DFT results

crystal  case  functional  thickness d from the bottommost to the topmost atom [Å]  average outward displacement of the defect's nearest neighbors [Å]  maximum host-atom displacement [Å]
SnTeS4  neutral Sn vacancy in a sheet, 36-atom cell  r2SCAN meta-GGA  3.248  0.144  0.373